DFT results

Task: estimate the MACE-MPA-0 (machine-learned potential) result for V5Pt [Cmmm].
Answer: Voigt–Reuss–Hill shear modulus 71.82 GPa, isotropic Young's modulus in the Voigt–Reuss–Hill (VRH) scheme 193.8 GPa, polycrystalline Poisson's ratio ν (Hill average) 0.349, vL (polycrystal) 5.838 km/s, isotropic aggregate VS 2.808 km/s and Debye temperature from elastic wave velocities 393.1 K

Task: estimate the rev-vdW-DF2 result for AgBO2 [I-42d].
Answer: Voigt–Reuss–Hill shear modulus 82.24 GPa, isotropic Young's modulus in the Voigt–Reuss–Hill (VRH) scheme 217.0 GPa, polycrystalline Poisson's ratio ν (Hill average) 0.319, vL (polycrystal) 6.783 km/s and isotropic aggregate VS 3.497 km/s